Crystal & Space group & Functional & Result \\
\hline
ZrTaAu & P4/nmm, no. 129 & r2SCAN & Fermi-level DOS projected onto Zr 4d orbitals (per eV per Zr atom) 0.90; Fermi-level DOS projected onto Ta 5d orbitals (per eV per Ta atom) 0.94; Fermi-level DOS projected onto Au 5d orbitals (per eV per Au atom) 0.076 \\
HgNiO$_{2}$ & R-3m, no. 166 & r²SCAN+U & VB1–VB2 splitting in the spin channel of the VBM 0.03 eV \\
Rh$_{2}$IrS$_{6}$ & C2/m, no. 12 & r2SCAN & stiffness matrix element C$_{44}$ 78.3 GPa; stiffness matrix element C$_{55}$ 85.3 GPa; stiffness matrix element C$_{66}$ 68.6 GPa; stiffness matrix element C$_{15}$ -10.2 GPa; stiffness matrix element C$_{25}$ 7.0 GPa; stiffness matrix element C$_{35}$ -17.2 GPa \\
Ac$_{2}$FeInO$_{6}$ & C2/m, no. 12 & r²SCAN+U & number of 6d electrons per actinium atom in filled states 1.1; actinium 6d band centre (filled states only, valence band top at zero) -3.01 eV; number of 5f electrons per actinium atom in filled states 0.4; actinium 5f band centre (filled states only, valence band top at zero) -2.74 eV; number of 2p electrons per oxygen atom in filled states 4.9; oxygen 2p band centre (filled states only, valence band top at zero) -2.50 eV \\
Zr & R-3m & r2SCAN & smallest zirconium–zirconium separation d$_{min}$ 3.18 Å \\
RhPt$_{3}$Sn$_{4}$ & P2/m, no. 10 & r2SCAN & number of 5p electrons per tin atom in filled states 2.5; occupied Sn 5p band center relative to the Fermi level -3.72 eV \\
Sc2CuAgSn2 & P3m1 & r2SCAN & absorptive part of the interband relative permittivity at 0.5 eV 3.0; absorptive part of the interband relative permittivity at 0.75 eV 15; absorptive part of the interband relative permittivity at 1 eV 20; absorptive part of the interband relative permittivity at 1.25 eV 16; absorptive part of the interband relative permittivity at 1.5 eV 21; absorptive part of the interband relative permittivity at 2 eV 28 \\
Y$_{3}$RhIr$_{2}$Al$_{2}$Sn & Amm2, no. 38 & r2SCAN & R(450 nm) 53 %; R(550 nm) 49 %; R(633 nm) 48 %; R(650 nm) 51 % \\
CaAgAl & P-6m2 & r2SCAN & Bader partial charge averaged over Ca sites 1.37 e; Bader partial charge averaged over Ag sites -1.45 e; Bader partial charge averaged over Al sites 0.08 e \\
MnRh$_{3}$Pt & P2$_{1}$/m, no. 11 & r2SCAN & mean atoms-in-molecules (AIM) basin volume for Mn 10.0 Å^3; mean atoms-in-molecules (AIM) basin volume for Rh 14.4 Å^3; mean atoms-in-molecules (AIM) basin volume for Pt 17.0 Å^3 \\
Ca$_{4}$In$_{2}$Ga & R-3m, no. 166 & r2SCAN & R(450 nm) 55 %; R(550 nm) 58 %; R(633 nm) 64 %; R(650 nm) 64 % \\
Nb$_{3}$V$_{3}$Pt$_{2}$ & Pmm2, no. 25 & r2SCAN & bulk resistivity times mean free path along the axis where the product is largest 22.4 ×10⁻¹⁶ Ω m²; transport spin polarization -7 % \\